monoclinic HfO2 [P21/c], Tc on Hf's site, net spin 2 μB at charge +1 and 3 μB at charge 0 by hybrid DFT (HSE06) (remark: from an extrapolated curve; such barriers missed their lab check, and real ones can be far lower) => classical activation energy for electron capture at charge +1, from the CC diagram 1.19 eV
wurtzite GaN [P63mc], Pb on Ga's site, net spin 1 μB at charge 0 and 0 μB at charge -1 by hybrid DFT (HSE06) (remark: such barriers missed their lab check, and real ones can be far lower) => classical activation energy for electron capture at charge 0, from the CC diagram 0.11 eV, Marcus barrier height for electron trapping at the defect with charge 0 0.11 eV, non-radiative hole-capture barrier by Marcus theory, starting from charge state -1 2.46 eV